Computed values

According to rev-vdW-DF2, the surface step AlH3(N(CH3)3)* → AlH2(N(CH3)3)* + H* on the W(110) surface (remark: this method missed its lab check; it probably has a faster way to split) has an activation energy from the adsorbed reactant of 0.09 eV and a transition-state energy relative to the gas-phase reactant of -3.74 eV.

At the r2SCAN-D4//ωB97X-D3(BJ) level, the gas-phase reaction Al(CH3CH(CH3)O)(CH3)2 + SiH(OSiH3)3 → Al(Si(OSiH3)3)(CH3CH(CH3)O)(CH3) + CH4 (second reactant: a molecular model of a hydride; surface modeled: silica) (remark: not checked against measurements; another of the model's groups binds in the highest saddle, which may lie too low) shows a Δ‡H at 298 K (singlet PES, referenced to separated reactants) of 117.2 kJ/mol.